First-principles data

Within PET-OMATPES, in a cluster expansion on structures that the potential relaxed and DFT didn't, Mn₂WB₄ in Immm (pair: Mn W) (remark: or higher) is found to have a temperature at which the structure becomes fully disordered in a cluster expansion trained on machine-learning potential energies of 4000 K.